Simulation summary

Compound, Symmetry, Functional, Theoretical band gap [eV]
ordered GdAgTe0.5Se1.5, Cm, DFT-HSE06, 1.5
Zn2Au5Pd, Pbam, DFT-r2SCAN, 0.0
KNa2Sn2Cl7, Imm2, r²SCAN+rVV10, 2.1
CsNa5Sb2, Immm, DFT-HSE06, 0.7
Zn2Sr3P4, C2/m, DFT-HSE06, 0.2
TiAgNa2F8, Cmmm, DFT-HSE06, 3.0
PaTe2Br2, C2/m, r²SCAN+rVV10, 0.0
P2N6H10S, P21/c, r²SCAN+rVV10, 4.8